[SCAN] hexagonal ordered Si₀.₅Ge₀.₅ in P6₃/mmc: N(E) within ~0.2 eV of EF = 0.343 states/eV per atom, relative energy E_rel (reference: Imm2 structure) = 422.3 meV atom⁻¹
[DFT (PBE)] Sc6CoTe2 in P-62m: N(E) within ~0.2 eV of EF = 1.235 states/eV per atom
[DFT (PBEsol)] rhombohedral BiTe in R-3m, +1.5% biaxial strain in the (0001) plane: N(E) within ~0.2 eV of EF = 0.609 states/eV per atom, mean in-plane stress (negative in compression) = 0.833 GPa
[DFT-LDA] cubic Sc₂PtLi in Fm-3m, on the lattice of Sc2PtGa: N(E) within ~0.2 eV of EF = 0.679 states/eV per atom, Fermi-surface average of vF = 2.507 10⁵ m/s